Calculated properties

Crystal & Space group & Theory & Remark & Crystal density [g/cc] & avg. NN distance r$_{NN}$ [Å] & Cell length a [Å] & Lattice constant c [Å] & avg. NN distance at the Br site (3 neighbors) [Å] & experiment \\
\hline
VBr2 & P-3m1 & PBE+D3(BJ) & not the ground state & 4.693 & 2.620 & 3.782 & 6.020 & 2.620 & density = 4.61 g/cm³ (X-ray density), a = 3.768, c = 6.18 Å (CdI2 type) \\